Calculated properties

Crystal; Case; Theory; Remark; Lower limit of the transition-state imaginary vibrational frequency [cm^-1]
α-cristobalite SiO2(101) with 4.9 single silanols per nm²; "reaction O-SiMe(NMe2)2* + NH3 → O-SiMe(NH2)(NMe2)* + HNMe2 (co-reactant's ligand exchange; following O-H* + SiMe(NMe2)3 → O-SiMe(NMe2)2* + HNMe2; the grafted Si is bonded to one O of the surface), 1.63 nm² cell"; r2SCAN+rVV10; so low a frequency is only rough; 82